Computed values

## gas-phase reaction Hf(N(CH3)2)4 + Si(NH2)4 → Hf(NHSi(NH2)3)(N(CH3)2)3 + HN(CH3)2, second reactant: a molecular model of an amino group; surface modeled: silicon nitride
ωB97M-V//ωB97X-D3(BJ) results
remark: another of the model's groups binds in the highest saddle, which may lie too low
κ_Eck at 100 °C for the highest-lying TS: 1
κ_Eck at 200 °C for the highest-lying TS: 1
κ_Eck at 300 °C for the highest-lying TS: 1
κ_Eck at 400 °C for the highest-lying TS: 1

## the gas-phase oxidative addition Rh(C2H4)Cp + H2O → RhH(C2H4)Cp(OH)
ωB97M-V//ωB97X-D3(BJ) results
κ_Eck at 100 °C for the highest-lying TS: 2.2
κ_Eck at 200 °C for the highest-lying TS: 1.6
κ_Eck at 300 °C for the highest-lying TS: 1.4
κ_Eck at 400 °C for the highest-lying TS: 1.3

## gas-phase reaction Hf(CH3O)(MeCp)2(CH3) + Si(NH2)4 → Hf(MeCp)2(CH3)(NH2) + Si(NH2)3(OCH3), second reactant: a molecular model of an amino group; surface modeled: silicon nitride
ωB97M-V//ωB97X-D3(BJ) results
κ_Eck at 100 °C for the highest-lying TS: 1
κ_Eck at 200 °C for the highest-lying TS: 1
κ_Eck at 300 °C for the highest-lying TS: 1
κ_Eck at 400 °C for the highest-lying TS: 1

## abstraction reaction SiHCl₃ + NH₂ → SiCl₃ + NH₃ in the gas phase
ωB97M-V//ωB97X-D3(BJ) results
κ_Eck at 100 °C for the highest-lying TS: 1.9
κ_Eck at 200 °C for the highest-lying TS: 1.5
κ_Eck at 300 °C for the highest-lying TS: 1.3
κ_Eck at 400 °C for the highest-lying TS: 1.2

## the gas-phase abstraction Ir(MeCp)(chd) + H → Ir(cyclo[C(CH2)CHCHCHCH])(chd) + H2, chd: 1,3-cyclohexadiene
ωB97M-V//ωB97X-D3(BJ) results
κ_Eck at 100 °C for the highest-lying TS: 4.5
κ_Eck at 200 °C for the highest-lying TS: 2.5
κ_Eck at 300 °C for the highest-lying TS: 1.8
κ_Eck at 400 °C for the highest-lying TS: 1.6

## gas-phase oxidative addition Mo(CH2CHCH2)Cp(CO) + CH3OH → MoH(CH2CHCH2)(CH3O)Cp(CO)
ωB97M-V//ωB97X-D3(BJ) results
κ_Eck at 100 °C for the highest-lying TS: 2
κ_Eck at 200 °C for the highest-lying TS: 1.5
κ_Eck at 300 °C for the highest-lying TS: 1.4
κ_Eck at 400 °C for the highest-lying TS: 1.2

## the gas-phase reaction SiCl(CH3)3 + SiH(OSiH3)3 → Si(CH3)3(Si(OSiH3)3) + HCl, second reactant: a molecular model of a hydride; surface modeled: silica
ωB97M-V//ωB97X-D3(BJ) results
κ_Eck at 100 °C for the highest-lying TS: 1.6
κ_Eck at 200 °C for the highest-lying TS: 1.3
κ_Eck at 300 °C for the highest-lying TS: 1.2
κ_Eck at 400 °C for the highest-lying TS: 1.1

## gas-phase abstraction Ru(chd)(CO)3 + CH3 → Ru(cyclo[CH2CHCHCHCHCH])(CO)3 + CH4, chd: 1,3-cyclohexadiene
ωB97M-V//ωB97X-D3(BJ) results
κ_Eck at 100 °C for the highest-lying TS: 5.1
κ_Eck at 200 °C for the highest-lying TS: 2.6
κ_Eck at 300 °C for the highest-lying TS: 1.9
κ_Eck at 400 °C for the highest-lying TS: 1.6

## the gas-phase reaction HfCpCl3 + cyclo[OSiH2OSiH2] → Hf(OSiH2OSiH2Cl)CpCl2, second reactant: a molecular model of a siloxane ring of two Si; surface modeled: silica
ωB97M-V//ωB97X-D3(BJ) results
κ_Eck at 100 °C for the highest-lying TS: 1
κ_Eck at 200 °C for the highest-lying TS: 1
κ_Eck at 300 °C for the highest-lying TS: 1
κ_Eck at 400 °C for the highest-lying TS: 1

## vapor-phase reaction of the amidinate Ir(Me-amd)(CO) with NH₃ yielding IrH(Me-amd)(NH₂)(CO), Me-amd: N,N'-dimethylacetamidinate
ωB97M-V//ωB97X-D3(BJ) results
κ_Eck at 100 °C for the highest-lying TS: 1
κ_Eck at 200 °C for the highest-lying TS: 1
κ_Eck at 300 °C for the highest-lying TS: 1
κ_Eck at 400 °C for the highest-lying TS: 1

## the gas-phase silylation Ni(acac)2 + SiH4 → Ni(SiH3)(acac) + Hacac, Hacac: acetylacetone (enol), acac: acetylacetonate
ωB97M-V//ωB97X-D3(BJ) (ωB97X-V for some structures) results
κ_Eck at 100 °C for the highest-lying TS: 1
κ_Eck at 200 °C for the highest-lying TS: 1
κ_Eck at 300 °C for the highest-lying TS: 1
κ_Eck at 400 °C for the highest-lying TS: 1

## gas-phase abstraction Rh(acac)(cod) + OH → Rh(cyclo[CH2CH2CHCHCH2CHCHCH])(acac) + H2O, acac: acetylacetonate, cod: 1,5-cyclooctadiene
ωB97M-V//ωB97X-D3(BJ) results
κ_Eck at 100 °C for the highest-lying TS: 1
κ_Eck at 200 °C for the highest-lying TS: 1
κ_Eck at 300 °C for the highest-lying TS: 1
κ_Eck at 400 °C for the highest-lying TS: 1

## oxidative addition reaction RhCl(CO) + H₂O → RhH(OH)Cl(CO) in the gas phase
ωB97M-V//ωB97X-D3(BJ) results
Eckart tunnelling correction κ at 100 °C for the highest transition state in the singlet channel: 2
Eckart tunnelling correction κ at 200 °C for the highest transition state in the singlet channel: 1.5
Eckart tunnelling correction κ at 300 °C for the highest transition state in the singlet channel: 1.3
Eckart tunnelling correction κ at 400 °C for the highest transition state in the singlet channel: 1.2

## vapor-phase exchange reaction of In(CH₃)₃ with SiH₃N(CH₃)₂ yielding In(N(CH₃)₂)(CH₃)₂ and SiH₃CH₃
ωB97M-V//ωB97X-D3(BJ) results
κ_Eck at 100 °C for the highest-lying TS: 1.1
κ_Eck at 200 °C for the highest-lying TS: 1
κ_Eck at 300 °C for the highest-lying TS: 1
κ_Eck at 400 °C for the highest-lying TS: 1

## the gas-phase reaction HCl + cyclo[OSiH2OSiH2OSiH2] → HOSiH2OSiH2OSiH2Cl, second reactant: a molecular model of a siloxane ring of three Si; surface modeled: silica
ωB97M-V//ωB97X-D3(BJ) results
κ_Eck at 100 °C for the highest-lying TS: 1
κ_Eck at 200 °C for the highest-lying TS: 1
κ_Eck at 300 °C for the highest-lying TS: 1
κ_Eck at 400 °C for the highest-lying TS: 1

## the gas-phase reaction MoF6 + cyclo[NHSiH2NHSiH2] → Mo(NHSiH2NHSiH2F)F5, second reactant: a molecular model of a silazane ring of two Si; surface modeled: silicon nitride
ωB97M-V//ωB97X-D3(BJ) results
κ_Eck at 100 °C for the highest-lying TS: 1
κ_Eck at 200 °C for the highest-lying TS: 1
κ_Eck at 300 °C for the highest-lying TS: 1
κ_Eck at 400 °C for the highest-lying TS: 1

## protonolysis reaction TiF₄ + (CH₃)₃CNH₂ → Ti((CH₃)₃CNH)F₃ + HF in the gas phase
ωB97M-V//ωB97X-D3(BJ) results
κ_Eck at 100 °C for the highest-lying TS: 1
κ_Eck at 200 °C for the highest-lying TS: 1
κ_Eck at 300 °C for the highest-lying TS: 1
κ_Eck at 400 °C for the highest-lying TS: 1

## addition channel of the gas-phase MoOCl₄ + SiH₂Cl₂ reaction leading to Mo(SiH₂ClO)Cl₅
ωB97M-V//ωB97X-D3(BJ) results
κ_Eck at 100 °C for the highest-lying TS: 1
κ_Eck at 200 °C for the highest-lying TS: 1
κ_Eck at 300 °C for the highest-lying TS: 1
κ_Eck at 400 °C for the highest-lying TS: 1

## the gas-phase oxidative addition RhCl(CO)2 + Si2H6 → Rh(SiH3)2Cl(CO)2
ωB97M-V//ωB97X-D3(BJ) results
κ_Eck at 100 °C for the highest-lying TS: 1
κ_Eck at 200 °C for the highest-lying TS: 1
κ_Eck at 300 °C for the highest-lying TS: 1
κ_Eck at 400 °C for the highest-lying TS: 1

## gas-phase reaction MoO2Br2 + cyclo[OSiH2OSiH2OSiH2OSiH2] → MoO2(OSiH2OSiH2OSiH2OSiH2Br)Br, second reactant: a molecular model of a siloxane ring of four Si; surface modeled: silica
ωB97M-V//ωB97X-D3(BJ) results
κ_Eck at 100 °C for the highest-lying TS: 1
κ_Eck at 200 °C for the highest-lying TS: 1
κ_Eck at 300 °C for the highest-lying TS: 1
κ_Eck at 400 °C for the highest-lying TS: 1

## gas-phase reaction WF6 + SiH(NH2)3 → WHF5 + SiF(NH2)3, second reactant: a molecular model of a hydride on nitride; surface modeled: silicon nitride
ωB97M-V//ωB97X-D3(BJ) results
κ_Eck at 100 °C for the highest-lying TS: 1
κ_Eck at 200 °C for the highest-lying TS: 1
κ_Eck at 300 °C for the highest-lying TS: 1
κ_Eck at 400 °C for the highest-lying TS: 1

## gas-phase proton-transfer reaction TaF₅ + HCOOH → Ta(HCOO)F₄ + HF
ωB97M-V//ωB97X-D3(BJ) results
κ_Eck at 100 °C for the highest-lying TS: 1
κ_Eck at 200 °C for the highest-lying TS: 1
κ_Eck at 300 °C for the highest-lying TS: 1
κ_Eck at 400 °C for the highest-lying TS: 1

## gas-phase reaction Hf(CH3)2Cp2 + SiF(OSiH3)3 → Hf(CH3)Cp2F + Si(CH3)(OSiH3)3, second reactant: a molecular model of a fluoride; surface modeled: silica
ωB97M-V//ωB97X-D3(BJ) results
κ_Eck at 100 °C for the highest-lying TS: 1
κ_Eck at 200 °C for the highest-lying TS: 1
κ_Eck at 300 °C for the highest-lying TS: 1
κ_Eck at 400 °C for the highest-lying TS: 1

## gas-phase ligand exchange Ir(MeCp)(cod) + Al(CH3)3 → Ir(CH3)(cod) + Al(MeCp)(CH3)2, cod: 1,5-cyclooctadiene
ωB97M-V//ωB97X-D3(BJ) results
κ_Eck at 100 °C for the highest-lying TS: 1
κ_Eck at 200 °C for the highest-lying TS: 1
κ_Eck at 300 °C for the highest-lying TS: 1
κ_Eck at 400 °C for the highest-lying TS: 1